crystal; symmetry; functional; formation energy per atom [eV per atom]
PuH2Cl; R-3m, No. 166; r²SCAN+rVV10; -1.25
Ti3MoGa; Cmcm, No. 63; r2SCAN; -0.30
MgRuRhSi; F-43m, No. 216; r2SCAN; -0.63
K3MnS3; P21/c, No. 14; r²SCAN+rVV10; -1.25
CuC3NH4I; P-1, No. 2; r²SCAN+rVV10; -0.11
Ba3Mg4In2; C2/m, No. 12; r2SCAN; -0.24
double perovskite Sr2LuIrO6; -; r2SCAN; -2.62
KGaGeO4; P31c, No. 159; r2SCAN; -2.01
Y2RhIr3P4; P-4m2, No. 115; r2SCAN; -1.14
TlAgSbBr5; C2/c; r²SCAN+rVV10; -0.64
Sc6RuPd; I4/mmm, No. 139; r2SCAN; -0.37
Pd2RhSb; P4/mmm; r2SCAN; -0.31
La2Cu4ZnSi3; P-4m2; r2SCAN; -0.52
Rb3BiPa2O9; P-3m1; r2SCAN; -2.67
Y2CuFeO6; P21/c, No. 14; r²SCAN+U; -2.58
UOTe; P4/nmm, No. 129; r2SCAN; -2.41